formula & case & theory & result \\
\hline
Al(iPr-amd)(CH3) adsorbed on Cu(111) & iPr-amd: N,N'-diisopropylacetamidinate & rev-vdW-DF2 & shortest bond from adsorbate Al to surface Cu 2.60 Å; longest Al-C bond length within the adsorbate 2.37 Å; longest C-C bond length within the adsorbate 1.53 Å; Al-N bond length within the adsorbate 1.95 Å; longest C-N bond length within the adsorbate 1.46 Å \\
AlH2(dmap) adsorbed on Al-terminated θ-CuAl2(001) & dmap: 1-dimethylamino-2-propoxide & rev-vdW-DF2 & shortest bond from adsorbate Al to surface Cu 2.61 Å; shortest bond from adsorbate Al to surface Al 2.61 Å; shortest bond from adsorbate O to surface Al 1.88 Å; shortest bond from adsorbate H to surface Al 1.71 Å; longest C-C bond length within the adsorbate 1.53 Å; Al-O bond length within the adsorbate 1.89 Å \\